First-principles data

Task: estimate the DFT-PBEsol result for the (100) face of rutile VO2 (film 4.6 angstroms in thickness).
Answer: density of states within about 0.2 eV of the Fermi level 0.417 states/eV per atom, spin polarisation near the Fermi level 98.57 % and largest spin moment on one atom 1.006 μB

Q: What does DFT-PBE give for the (010) surface of W2GeSi3 (Amm2) (9.2 Å film) (remark: doubtful)?
A: The density of states within about 0.2 eV of the Fermi level is 0.508 states/eV per atom.